CdMg2Se5Zn2 in Imm2 by r2SCAN meta-GGA → average volume per atom 25 Å^3/atom
CGe2Si2Sn in I-4m2, +0.8% (001) biaxial strain by DFT (PBEsol) → average volume per atom 19 Å^3/atom